DFT results

Q: What does PBEsol give for MgHgZn2Se4 in I-42m (remark: without LO-TO splitting)?
A: The highest-frequency Γ mode without LO–TO splitting is 303 cm⁻¹.

Q: What does HISS+SOC give for Ge1 Nb2 Sc2 Sn1 in Imma?
A: The cell volume per atom is 20.2 Å3/atom.

Task: estimate the AM05 result for C1 N1 Nb1 Ti1 in P-3m1 (lattice parameters set to TiMoCN values).
Answer: computed bandgap 0.00 eV

Task: estimate the SevenNet-0 (machine-learned potential) result for SrMg4InPd2 in Immm.
Answer: compression modulus 43 GPa

Task: estimate the HSE06 result for N3 Nb1 Ta1 V1 in Amm2 (remark: doubtful: it includes the strain energy of another functional's geometry).
Answer: formation energy -1.24 eV/atom

Q: What does PBEsol give for 3R-ScCuO₂ (-0.8% uniaxial strain parallel to [1-100])?
A: The lowest ω_opt(Γ) (< 0 if imaginary) is 133.6 cm⁻¹, the average electronic part of the relative permittivity is 6.136 and the mean long-wavelength refractive index is 2.477.

Q: What does rev-vdW-DF2 give for SrZnAsF in P4/nmm?
A: The computed minimum direct energy gap is 0.657 eV.

Task: estimate the PBEsol result for Ag3 Au2 in C2/m (remark: without LO-TO splitting).
Answer: highest-frequency Γ mode without LO–TO splitting 158 cm⁻¹